Simulation summary

Compound	Space group	System	Functional	Remark	Result
aqueous cleavage of the Si-H bond of Si(OH)-H on an edge of a ten-atom cage cut from silicon and capped with H, as on a (100) face (a cluster model of silicon) by HF with H3O⁺	-	3 further explicit waters, etchant at 1 mol/L, its parts already together, an alternative to the lowest path found, associative path	LC-ωPBE-D3(BJ)/SMD//B3LYP-D4	this method missed its lab check	Gibbs free energy barrier at 25 °C (largest rise from the reactants or any preceding minimum) 80.1 kJ mol⁻¹
gas-phase ligand exchange between HfHI₃ and AlH₃ to form HfH₂I₂ and AlH₂I	-	-	ωB97X-D3(BJ)	-	length of the reacting Hf–I bond in the first reactant 2.64 Å; first-reactant Mayer bond order for the Hf–I bond that undergoes reaction 1.23; Hf partial charge in the first reactant (Hirshfeld scheme) 0.46 e; Al–H bond length (reacting bond, second reactant) 1.59 Å; Mayer bond order (MBO) of the reactive Al–H bond in the second reactant 0.95; aluminum partial charge in reactant 2 (Hirshfeld scheme) 0.49 e
single layer of SnS-type SnGeSSe with Ge and Se in the upper sublayer and Sn and S in the lower sublayer	-	relaxed from a polar start	PBEsol with spin-orbit coupling	not checked against measurements	VBM vs. top-side vacuum level at fractional position 0.80 along Γ–X, counted from Γ -4.589 eV; conduction band edge Ec at 0.85 of the Γ–Y distance from the zone center, relative to the vacuum level on the upper side -3.675 eV
near-interface O interstitial in the o-HfO₂(100)/a-SiO₂ stack	-	0.5 Å into the amorphous SiO2 from interface 1, bonded to 1 Hf + 1 O at charge +1, bonded to 1 Hf + 1 Si at charge -2	HISS	one site in one model; shallow levels aren't counted	stable charge q for EF at the VBM of orthorhombic HfO₂ 1 e; equilibrium defect charge state for EF at the orthorhombic HfO₂ CBM -2 e
solid Gd(thd)3(bipy)	-	molecular crystal, space group P-1, 2 formula units per primitive cell, hypothetical packing copied from the Dy analogue	r2SCAN+rVV10//rev-vdW-DF2	the same calculation in rev-vdW-DF2 missed its lab check on differences between like compounds; melting and decomposition are ignored	log10 of the vapor pressure in Pa at 25 °C -14.2; log10 of the vapor pressure in Pa at 200 °C -0.5; log10 of the vapor pressure in Pa at 250 °C 1.7; log10 of the vapor pressure in Pa at 300 °C 3.5; temperature giving 1 Torr saturation vapor pressure over the solid 534 K
ZnO (zinc oxide)	-	zinc-site palladium, charge -1, spin 1/2, about Cs symmetry, nucleus: Zn with 4 O at 1.97 to 1.98 Å, 5.05 Å from the atom with the most spin	r2SCAN on HSE06 geometries	the isotropic part lacks core polarization	isotropic part of the zinc-67 hyperfine coupling 4.16 MHz; b(⁶⁷Zn) (hyperfine convention A∥ = a + 2b) 0.34 MHz
OH-terminated amorphous InGaZnO₄ (6.9 OH nm⁻²)	-	reaction O-H* + SiHCl3 → O-SiHCl2* + HCl (first ligand exchange), 1.16 nm² cell	RPBE//r2SCAN+rVV10	r2SCAN+rVV10 missed its lab check on barriers; a higher saddle may lie on the way; one patch of a glass that a learned potential made	transition-state energy relative to the separated reactants 0.41 eV; reverse barrier from the adsorbed products 0.63 eV
Co (cobalt)	P6₃/mmc	fluorine interstitial, ferromagnetic, most stable site, F next to 6 Co	RPBE	rough, from a coarse k-mesh	defect relaxation volume 14.8 Å³
layer of adsorbed CHC on aluminum-terminated Ni₂Al₃ (101̄1)	-	1.21 nm² cell	r2SCAN+rVV10//rev-vdW-DF2	not checked against measurements; at best metastable in rev-vdW-DF2	mean formation energy per adsorbate at 7.4 per nm², against CH₄(g) and H₂(g) 3.68 eV; mean formation energy per adsorbate at 8.3 per nm², against CH₄(g) and H₂(g) 3.81 eV
pristine rutile GeO₂(110)	-	etch step *OH + *OH → *O + H2O(g) (H2O forming from OH and a neighbouring OH; once the site has reacted with 2 HF), 1.07 nm² cell	HSE06-D3(BJ)//r2SCAN+rVV10	not checked against measurements; a better way to the gas may need less; sensitive to the slab's thickness; the initial surface may have a lower form	overall reaction barrier, taken as the greatest climb from any state to a later one on the energy profile including desorption 3.23 eV
non-crystalline In–Ga–Zn oxide with [In]:[Ga]:[Zn] = 1:4:1	-	Ga atom (bonded to 4 O; 3.56 Å from the defect) at an O vacancy holding one H (charge -1; as H on metal; the missing O was bonded to 3 Ga and 1 Zn; nearest metals Ga at 1.5 Å, Ga at 1.8 Å, Zn at 2.2 Å, Ga at 2.4 Å and Zn at 3.4 Å)	DFT-r2SCAN	such values missed their lab check; a learned potential made the glass; it may ionize in a larger cell; metals trap two of the electrons, and in HSE06 such forms are almost never as stable as charge +1	⁷¹Ga quadrupole coupling constant (C_Q) -10.0 MHz; EFG tensor asymmetry 0.79
reaction in water of the H₂F₃⁻ anion with the silicon nitride model compound Si(NHSiH₃)F₂-NHSiH₃ to break the Si–N bond	-	3 further explicit waters, etchant at 1 mol/L, associative path	r2SCAN-D4/SMD//B3LYP-D4	this method missed its lab check	ΔGRC relative to isolated reactants (T = 25 °C) 20.6 kJ mol⁻¹; G_rel of the Si–F bond-forming, H-transfer transition state TS1 (25 °C, zero at separated reactants) 30.0 kJ mol⁻¹; Gibbs free energy at 25 °C of adduct intermediate Int1 referenced to the infinitely separated reactants -3.6 kJ mol⁻¹; G_rel of the 2nd TS (2 H transfers, T = 25 °C, zero at isolated reactants) -6.2 kJ mol⁻¹; ΔG(IM2) relative to isolated reactants (adduct, T = 25 °C) -15.3 kJ mol⁻¹; free energy of the third transition state (Si–F bond forming, hydrogen transfer) with respect to the isolated reactants at 25 °C 1.5 kJ mol⁻¹